monoclinic ScInCrF6 (scandium indium chromium fluoride) [C2], (100)-oriented surface, 11.6 Å film by hybrid DFT (HSE06) => ionisation energy 6.3 eV
cubic YTiF6 (yttrium titanium fluoride) [Fm-3m], (001)-oriented surface, 4.1 Å film by DFT (r2SCAN) => ionisation energy 3.8 eV
triclinic Cs2ThH2S4(110) slab [P-1], 6.5 Å film by HSE12s => ionisation energy 5.3 eV
tetragonal Li2BaAs2 (lithium barium arsenide) [I4/mmm], (100)-oriented surface, 13.5 Å film by hybrid DFT (HSE06) => ionisation energy 3.1 eV
GaB3N3P [P3m1], (11-20) surface, 7.2 Å film by r2SCAN+rVV10 => ionisation energy 4.8 eV
MgCd2Zn2S5 [Imm2], (100) surface, 7.9 Å film by hybrid DFT (HSE06) => ionisation energy 6.6 eV
monoclinic InGa3Al2As6 (indium gallium aluminum arsenide) [C2], (100)-oriented surface, 18.2 Å film by TASK => ionisation energy 5.4 eV
barium hexafluoronickelate(IV), film with its surfaces parallel to the (11-20) planes, about 11 Å thick by HSE12 => ionisation energy 11.1 eV